Calculated properties

Al [Fm-3m], substitutional yttrium by r2SCAN → local magnetic moment on Y 0 Bohr magnetons, trace of the relaxation volume tensor 18.2 Å3, nearest Y–Al separation 2.93 Å